## rhombohedral BaCa₂SeO₆ (R3̄, No. 148)
r2SCAN results
maximum phonon frequency at Γ (simulation cell): 689.4 cm⁻¹
ΔH_mix relative to Ba₃SeO₆ (R3̄) and Ca₃SeO₆ (R3̄): 105.6 meV atom⁻¹

## PdIn3 (Cmcm)
SG4 results
remark: doubtful: it relaxed to a cell whose proportions differ from the given one's by over 8%
electronic density of states near the Fermi level (within about 0.2 eV): 0.339 states/eV per atom

## tetragonal Ti₄HfC₄ (titanium hafnium carbide) (I4/m, No. 87)
optB88-vdW results
remark: doubtful: it includes the strain energy of another functional's geometry
ΔE_f: -0.93 eV per atom

## cubic CrIr₃ intermetallic (Pm3̄m, No. 221)
WC results
electronic density of states near the Fermi level (within about 0.2 eV): 0.715 states/eV per atom
average Fermi velocity: 5.769 10⁵ m/s
degree of spin polarisation around E_F: 39.63 %
largest on-site spin moment: 1.532 Bohr magnetons